We ran HISS+SOC on BiTaSe₄ [I4₁/a, tetragonal] and found that its theoretical energy band gap is 0.9 eV.

We ran hybrid DFT (HSE06) on HgZnSeS [Cc] (-2.4% uniaxial strain along [010]) and found that its theoretical energy band gap is 1.3 eV.

We ran SCAN+rVV10 on Zr₂CoNi [P2₁/m, monoclinic] (ε_biax = +1% in the (001) plane) and found that its theoretical energy band gap is 0.0 eV.

We ran hybrid DFT (HSE06) on YScN₂ [Pmmn, orthorhombic] (ε_biax = +0.75% in the (001) plane) and found that its theoretical energy band gap is 1.0 eV.